Calculated properties

| compound | symmetry | system | functional | density of states within about 0.4 eV of the Fermi level [states/eV per atom] |
|---|---|---|---|---|
| Y₃CuAl₃ | #2 | neutral Al vacancy (next to 2 Al), 28-atom cell | BEEF-vdW | 0.926 |
| Zr10In3Bi3 | P-62m | neutral N interstitial, 32-atom cell | r2SCAN+SOC | 0.635 |
| Hf₅AgSn₃ | #193 | Hf-site Zr (7-fold site), 1 in 20 | HSE06 | 0.529 |
| Ca2MgZn4Ge3 | P-4m2 | - | PBEsol | 0.213 |
| Si5C7 | Pmm2 | - | r2SCAN-L | 0.113 |
| Ba₂PtPd₃Ga₄ | #21 | Pd-site Zn (5-fold site), 1 in 9 | PBEsol | 0.531 |
| In₈N₅As₃ | #156 | neutral In vacancy (site 4 of 8), 48-atom cell | HSE06 | 0.109 |
| AgAl₆ | #166 | - | LDA | 0.338 |